Q: What does DFT-PBE give for Ge4NbTi(110) [No. 22] (4.3 Å slab) (remark: doubtful: it includes the strain energy of another functional's geometry)?
A: The surface energy is 1.2 J m-2.

Task: estimate the r2SCAN+D3(BJ) result for the (001) surface of LiAlSi [P4/nmm] (6.6 Å film) (remark: doubtful: it includes the strain energy of another functional's geometry).
Answer: surface energy 0.6 J m-2